First-principles data

harmonic transition-state theory on rev-vdW-DF2 run on *SiH₂CH₂CHCH₂ → *SiHCH₂CHCH₂ + *H on the Co/Si-terminated CoSi(100) facet (remark: this method missed its lab check on barriers) finished: log10(kf/s⁻¹) at 200 °C = 10.9, log10(kf/s⁻¹) at 300 °C = 11.4, log10(kf/s⁻¹) at 400 °C = 11.7